At the r²SCAN with semicore states level, an O atom (bonded to 2 In and 1 Zn at 1.93 to 2.13 Å) in amorphous InGaZnO4 cooled from the melt at 270 K/ps (defect-free, quenched sample 6) (remark: such values missed their lab check; a learned potential made the glass) shows a ¹⁷O QCC (C_Q) of 3.71 MHz.